[HSE] Mo5 Ti1 V6 (Cmmm, no. 65) (remark: doubtful: it includes the strain energy of another functional's geometry): heat of formation = -0.09 eV/atom
[optB88-vdW] ordered LaSe₀.₅S₀.₅Te₂ (Amm2, no. 38), free-standing 2D crystal, 2L: DOS within ~0.2 eV of EF = 0.179 states/eV per atom
[PET-OMAD-S (machine-learned potential)] Ge1 Mg1 Pd1 Pt1(110) surface (F4̄3m, no. 216), 4.4 Å slab: specific surface energy = 0.74 J m⁻²
[r2SCAN+rVV10] zirconium monosulfide (P4/nmm, no. 129), P atom occupying a S lattice site, sublattice concentration 1/16: DOS within ~0.4 eV of EF = 0.559 states/eV per atom
[AM05] Cu1 Ga1 La1 Pd1(112̄0) surface (R3m, no. 160), 4.3 Å slab: vacuum work function = 3.47 eV
[GGA-PBEsol] Ag2 Ca1 Sr2 (P4/mbm, no. 127): unit-cell edge length a = 8.255 Å, c = 4.585 Å
[optB88-vdW] ordered Zr₀.₅Ti₁.₅Mn (P4/mmm, no. 123): DOS within ~0.4 eV of EF = 1.189 states/eV per atom
[rVV10] MoVTe4 (P-3m1), Al substituting for V, 1 in 6 (remark: doubtful: the moment doesn't fit the electron count, so bands are partly filled on this k-mesh): net spin magnetic moment per cell = 5.132 μB, maximum site-projected spin moment = 1.139 μB
[MACE-MPA-0 (machine-learned potential)] Cu1 Ir1 Zr1 (Cmcm, no. 63): heat of formation = -0.59 eV/atom
[GGA-PBEsol] SrAu2Ge2 (P4/nmm), (110) surface, 6.7 Å film: vacuum work function = 3.98 eV
[HSE] Bi2 Br7 Rb1(010) surface (P1̄, no. 2), 9.1 Å slab: ionisation energy = 7.49 eV
[HSE] strontium metasilicate (Pm3̄m, no. 221), Pt atom occupying a Si lattice site, sublattice concentration 1/8 (remark: doubtful: it includes the strain energy of another functional's geometry): ΔE_sub = 7.40 eV
[DD-RSH-CAM] Ag2 I4 Mn1 (P4̄2m, no. 111), Cu atom occupying a Mn lattice site, sublattice concentration 1/4 (remark: doubtful): calculated largest eigenvalue gap in the neighborhood of the Fermi level = 2.795 eV, calculated occupied-unoccupied gap = 2.795 eV, net spin magnetic moment per cell = 14 μB, maximum site-projected spin moment = 4.637 μB
[HSE] ordered In₀.₈₇₅Al₀.₁₂₅P₀.₈₇₅As₀.₁₂₅ (Pm, no. 6), neutral In vacancy (site 4 of 7), 32-atom host supercell (remark: doubtful): net spin magnetic moment per cell = 0.500 μB, maximum site-projected spin moment = 0.300 μB
[r²SCAN] In5Ga2P3Sb4 (Cm), neutral P vacancy (site 2 of 3), 42-atom cell: average nearest-neighbor outward relaxation at the defect site = -0.025 Å, largest displacement of a host atom = 0.855 Å
[BEEF-vdW] In1 Np2 Pd2 (P4/mbm, no. 127), Ga atom occupying an In lattice site, sublattice concentration 1/6 (remark: not the ground state; doubtful: it includes the strain energy of another functional's geometry): ΔE_sub = -0.57 eV
[PET-OMat-S (machine-learned potential)] GaAl3As2Sb2 (Cm): Debye temperature from elastic constants = 308.7 K
[HSE] Cl1 Cs1 H1 Rb1 (R3m, no. 160), neutral native Cs interstitial, 28-atom host supercell: calculated largest eigenvalue gap in the neighborhood of the Fermi level = 3.159 eV, calculated occupied-unoccupied gap = 0.615 eV, net spin magnetic moment per cell = 1 μB, maximum site-projected spin moment = 0.028 μB
[evGW0@r2SCAN] GaAl2P3 (P63mc), Sb substituting for P (next to 4 Al), 1 in 18: calculated largest eigenvalue gap in the neighborhood of the Fermi level = 2.167 eV, calculated occupied-unoccupied gap = 2.167 eV
[r²SCAN] PtNiAl3 (P21/m): DOS within ~0.4 eV of EF = 0.214 states/eV per atom
[r²SCAN] P1 Pd1 Sr1(112̄0) surface (P6₃/mmc, no. 194), 4.1 Å slab: specific surface energy = 1.06 J m⁻²
[r²SCAN] Al1 Pt9 Ta2 (P4/mmm, no. 123): DOS within ~0.4 eV of EF = 0.594 states/eV per atom
[r²SCAN] As1 Sc5 Se5(100) surface (C2/m, no. 12), 11.4 Å slab: vacuum work function = 3.68 eV
[MS0] Ag1 Au2 Cu2 Pd2 (C2/m, no. 12), neutral Pd vacancy, 28-site supercell, all Δμ = 0 relative to the elemental phases (remark: doubtful: it includes the strain energy of another functional's geometry): ΔEf = 1.17 eV
[LDA] ordered Sc₀.₅In₀.₂₅Al₀.₂₅N (P4mm, no. 99), Pb atom occupying a Sc lattice site (site 2 of 2), sublattice concentration 1/8 (remark: doubtful): net spin magnetic moment per cell = 0.001 μB, maximum site-projected spin moment = 0.000 μB
[HSE] Ag2 Al6 As3 P1 Te4 (Fmm2, no. 42): ρ_calc = 4.518 g cm⁻³, average nearest-neighbor distance = 2.531 Å, unit-cell edge length a = 8.231 Å, cell parameter along the b axis = 8.233 Å, c = 24.81 Å, average distance between As and its 4 nearest neighbours = 2.485 Å
[r²SCAN] Ba1 Pt2 Zn4, (100)-cut slab, ca. 8 Å thick, in the ordered crystal's own setting, outermost Zn sites occupied by Ga: vacuum work function = 3.88 eV
[vdW-DF-cx] InGa2Sb3 (Cmc21), (110) surface, 8.6 Å film (remark: doubtful: it includes the strain energy of another functional's geometry): specific surface energy = 0.51 J m⁻²
[r²SCAN] ordered Ba₀.₅Ca₀.₅Sc₄Ga₅ (I4/mmm, no. 139): ρ_calc = 5.004 g cm⁻³, average nearest-neighbor distance = 2.919 Å, unit-cell edge length a = 4.888 Å, c = 34.29 Å, average distance between Ca and its 14 nearest neighbours = 3.406 Å, average distance between Ba and its 14 nearest neighbours = 3.427 Å
[r2SCAN+D3(BJ)-ATM] Mg4 Sn3 Zn1(110) surface (P4/mmm, no. 123), 11.3 Å slab: DOS within ~0.2 eV of EF = 0.405 states/eV per atom
[HSE] ordered GeSb₂Se₀.₅Te₃.₅ (Pm, no. 6), neutral Se-on-Sb antisite (site 1 of 4), 28-atom host supercell: calculated largest eigenvalue gap in the neighborhood of the Fermi level = 0.351 eV, calculated occupied-unoccupied gap = 0.000 eV
[r2SCAN+rVV10] Ag4 Sc1 Y1 (Cmmm, no. 65): heat of formation = -0.30 eV/atom